First-principles data

With transition-state theory on r2SCAN+rVV10, we obtain for the reaction H* + H* → H2(g) (recombinative desorption) at two bonded surface atoms (Si-H and Ge-H) on H-terminated Si(110) (1.25 nm² supercell) (remark: this method missed its lab check on barriers; a higher saddle may lie on the way; other bonds change too; the surface rearranged as it relaxed) a base-10 logarithm of the barrier-crossing rate constant in s⁻¹ at 400 °C of -4.0, a base-10 logarithm of the barrier-crossing rate constant in s⁻¹ at 600 °C of 0.0, a base-10 logarithm of the barrier-crossing rate constant in s⁻¹ at 800 °C of 2.6 and a base-10 logarithm of the barrier-crossing rate constant in s⁻¹ at 1000 °C of 4.4.
With transition-state theory on RPBE//r2SCAN+rVV10, we obtain for the etch step (*Si)SiF3 + HF(g) + NH3(g) → *SiH + NH3(g) + SiF4(g) (HF breaking the last Si-Si back bond, with NH3 as the proton's relay; once the site has reacted with 2 HF) on Si(111) with one H on each top Si atom (1.15 nm² supercell) (remark: r2SCAN+rVV10 missed its lab check on barriers) a log10 k$_{ads}$→TS (s⁻¹) at 25 °C, adsorbed state as reactant of -3.7, a log10 k$_{ads}$→TS (s⁻¹) at 250 °C, adsorbed state as reactant of 2.3 and a log10 k$_{ads}$→TS (s⁻¹) at 600 °C, adsorbed state as reactant of 5.4.
Calculations on the reaction N-H* + InMe3 → N-InMe2* + CH4 (first ligand exchange) on (101)-oriented alpha-cristobalite SiO$_{2}$ with a surface concentration of 4.9 NH$_{2}$/nm2 (cell area 1.63 nm²) with transition-state theory on r2SCAN+rVV10 (remark: this method missed its lab check on barriers; the surface is metastable, as it has a lower form) yield a log10 surface reaction rate constant (s⁻¹, from the adsorbed state, 100 °C) of -2.7, a log10 surface reaction rate constant (s⁻¹, from the adsorbed state, 200 °C) of 0.6, a log10 surface reaction rate constant (s⁻¹, from the adsorbed state, 300 °C) of 2.7 and a log10 surface reaction rate constant (s⁻¹, from the adsorbed state, 400 °C) of 4.2.